Simulation summary

r2SCAN predicts that CaMnBiBr (Pmm2, No. 25) (remark: not the ground state) has a largest single-site spin moment (m_max) of 4.483 μ_B.
PBE predicts that AuCuSnBi (P3m1, No. 156) (+1% biaxial strain in the (11-20) plane) has a N(E) within ~0.2 eV of EF of 0.449 states/eV per atom, a mean carrier speed at the Fermi energy of 7.956 10⁵ m/s, a strain energy of 1.270 meV per atom and a mean biaxial stress (tension positive) of 0.856 GPa.
rev-vdW-DF2 gives AsTe (Fm-3m, No. 225) a N(E) within ~0.2 eV of EF of 0.570 states/eV per atom and a mean carrier speed at the Fermi energy of 14.43 10⁵ m/s.
PBE+U gives Ti2Mn6AgO13 (R-3, No. 148) an enthalpy of formation of -2.2 eV per atom.
HSEsol gives SiGe3O8 (C2/m, No. 12) a calculated minimum direct band gap of 3.677 eV.
PBE predicts that a sheet of W2S3Se (+1.5% biaxial strain in its plane) (remark: doubtful) has an ionization potential (IP) of 5.3 eV.
LAK gives MnSe2O6 (P2_1/c, No. 14) (+3% uniaxial strain along [001], other dimensions held) a directionally averaged hole effective mass (harmonic mean) of 3.083 mₑ and a largest single-site spin moment (m_max) of 2.900 μ_B.
rev-vdW-DF2 predicts that As2Te2S (R3m, No. 160) (remark: without LO-TO splitting) has an ω_max(Γ) of 216 cm⁻¹.